Simulation summary

Within r2SCAN, GeF$_3$ in No. 225 is found to have a field gradient Vzz (F) of 17.0 ×10²¹ V/m² and a field gradient's asymmetry (F) of 0.00.